Calculated properties

r²SCAN molecular dynamics run on amorphous HfO₂ loaded with 0.8 nm⁻² HCl, starting from the bare surface, recoil ejection of HfCl from the surface, 25.37 eV recoil of HfCl as a whole along the outward surface normal, 5 Hf-O bonds to the surface, Hf 2.21 Å below the highest atom, 1.19 nm² cell, 0 K, single trajectory, departing fragment = kicked atoms plus any ligands still attached, minus any atoms that broke away (remark: may be off, as the trajectory didn't conserve energy well; a learned potential made the glass) finished: force pulling the departing fragment back (at 11.8 fs) = 5.29 eV/Å, force pulling the departing fragment back (at 22.3 fs) = 7.22 eV/Å, force pulling the departing fragment back (at 34.3 fs) = 7.70 eV/Å, force pulling the departing fragment back (at 47.8 fs) = 6.83 eV/Å, force pulling the departing fragment back (at 62.8 fs) = 4.51 eV/Å, force pulling the departing fragment back (at 80.8 fs) = 4.11 eV/Å